{"formula": "InGaAlAs3", "sg": "P63mc", "xc": "PET-OMat-S (machine-learned potential)", "polycrystalline shear modulus in the Voigt-Reuss-Hill approximation [GPa]": 32.16, "Hill Young's modulus E_H [GPa]": 81.24, "elastic constant C11 [GPa]": 102.6, "elastic constant C12 [GPa]": 39.94, "elastic constant C13 [GPa]": 27.21, "elastic constant C33 [GPa]": 120.8}
{"formula": "tetragonal MgAl2GeN4", "sg": "#121", "xc": "N12", "polycrystalline shear modulus in the Voigt-Reuss-Hill approximation [GPa]": 107.3, "Hill Young's modulus E_H [GPa]": 270.5, "elastic constant C11 [GPa]": 277.1, "elastic constant C12 [GPa]": 134.9, "elastic constant C13 [GPa]": 156.2}
{"formula": "monoclinic Cu5AgO2", "sg": "#8", "xc": "MACE-MPA-0 (machine-learned potential)", "polycrystalline shear modulus in the Voigt-Reuss-Hill approximation [GPa]": 20.95, "Hill Young's modulus E_H [GPa]": 58.57, "largest normal-mode wavenumber at the simulation cell's Brillouin-zone center [cm-1]": 485.9, "ν_VRH": 0.398, "longitudinal sound speed in the polycrystalline material [km s⁻¹]": 4.013, "aggregate shear-wave velocity V_S [km s⁻¹]": 1.654}
{"formula": "monoclinic Cu2HgIn2Se5", "sg": "#8", "xc": "PET-OMAD-S (machine-learned potential)", "polycrystalline shear modulus in the Voigt-Reuss-Hill approximation [GPa]": 18.25, "Hill Young's modulus E_H [GPa]": 49.49, "largest normal-mode wavenumber at the simulation cell's Brillouin-zone center [cm-1]": 218.0, "ν_VRH": 0.356, "longitudinal sound speed in the polycrystalline material [km s⁻¹]": 3.590, "aggregate shear-wave velocity V_S [km s⁻¹]": 1.697}